We ran r2SCAN+rVV10 on the reaction Ru(tmm)(CO)3 → Ru(tmm)(CO)2* + CO (Ru(tmm)(CO)3 = tricarbonyl(trimethylenemethane)ruthenium) at a full inhibitor layer of benzoic acid (bound by PhCOOH + OH* → C7H5O2* + H2O; 0.7 per nm²) on methylated amorphous SiO2 with 2.8 Si-CH3/nm² and 1.4 OH/nm² (model of SiOCH) (1.45 nm² supercell) (remark: one patch of a glass that a learned potential made; the slab may have a lower form) and found that its reacting Ru-O distance at the transition state is 2.73 angstrom and its reacting Ru-C distance at the transition state is 2.82 angstrom.
We ran r2SCAN+rVV10 on polar orthorhombic (Pca21) HfO2 with Ba on 3.12% of the cation sites and compensating vacancies on 1.56% of the O sites ((001) film at -2% biaxial strain, one quasi-random Hf31BaO63 cell, uniform polarization reversal with oxygen crossing the cation planes, through Pbcm) and found that its average volume per cation in the transition-state structure is 32.38 Å3 and its calculated VBM–CBM gap (at the transition state) is 4.11 eV.
When the splitting of the silicon model compound Si(OH)3-SiH3 at the Si-Si bond by the F⁻ anion in water (no further explicit waters, etchant at 1 mol/L, associative path) is calculated with PBE0-D3(BJ)/SMD//B3LYP-D4 (remark: this method missed its lab check; with so few waters the separated reactants lie too high, so the etchant seems too reactive), the ΔG(separated reactants → product complex) at 25 °C is -122.8 kJ/mol.
We ran LAK with a full core hole on r2SCAN geometries on an O atom (neighbours In at 2.09 Å (which has 5 O), In at 2.16 Å (6 O), In at 2.19 Å (6 O); 3.59 Å from the defect) at an O vacancy (charge +2; the missing O was bonded to 2 In and 1 Ga; nearest metals Ga at 2.4 Å, In at 2.6 Å, Ga at 3.2 Å, In at 3.3 Å and Zn at 3.4 Å) in amorphous In-Ga-Zn oxide (In:Ga:Zn = 3:1:2) (remark: such values missed their lab check; a learned potential made the glass) and found that its O K-edge XAS onset shift vs. the same atom in the defect-free structure is 0.23 eV and its O K-edge absorption centroid shift relative to the same atom without the defect is -0.01 eV.
We ran PBE0-D3(BJ) on r2SCAN+rVV10 geometries on the reaction B-O + HF → B-F + H-O of one molecule with one B-O bond in borosilicate glass with four B to 15 Si (modelled as Si30B8O72) (at the bond with the lowest transition state found) (remark: barely checked against measurements; the glass is a bond-switching model; probably about 0.2 eV too low, to judge by coupled cluster on molecules) and found that its ETS − E(lowest state of the molecule beside the bond) is 0.89 eV.
When a Li interstitial in alpha-Ge (charge state +1, free-carrier scattering neglected) is calculated with PBEsol (partly with r2SCAN force constants) + T-matrix and Boltzmann transport (remark: the same calculation in r2SCAN missed its lab check on dopants that give free carriers; the host's gap nearly or wholly closes in this functional), the threshold defect concentration (10% decrease in lattice thermal conductivity κ_lat, 300 K) is 1.1e+20 per cm³.
We ran DFT (r2SCAN) on a Zn atom (bonded to 4 O; 3.87 Å from the defect) at interstitial H (charge -1; as H on metal; nearest metals Zn at 1.7 Å, In at 2.0 Å, Ga at 2.5 Å, Zn at 3.0 Å and In at 3.1 Å) in amorphous In-Ga-Zn-O (In:Ga:Zn = 4:2:3) (remark: not checked against measurements; a learned potential made the glass; usually not the lowest form at this charge; includes a lasting rearrangement of the glass; without the cell's charged background, about 0.2 eV higher per unit of positive charge; with the core hole its sign may differ) and found that its initial-state ΔBE(Zn 1s) vs. the Zn mean in the defect-free film is 0.02 eV and its change in the atom's initial-state Zn 1s binding energy on introducing the defect is -0.06 eV.
We ran r2SCAN + Boltzmann transport with a constant mean free path on face-centered cubic Au (relaxed using the r2SCAN functional) (remark: not checked against measurements) and found that its orbital magnetoresistance with the field perpendicular to the current (three-axis average, field × mean free path = 100 T nm) is 0.042 %, its orbital magnetoresistance with the field perpendicular to the current (three-axis average, field × mean free path = 1000 T nm) is 2.5 %, its longitudinal orbital magnetoresistance Δρ/ρ at Bℓ = 100 T nm, averaged over three axes is 0.082 % and its longitudinal orbital magnetoresistance Δρ/ρ at Bℓ = 1000 T nm, averaged over three axes is 4.9 %.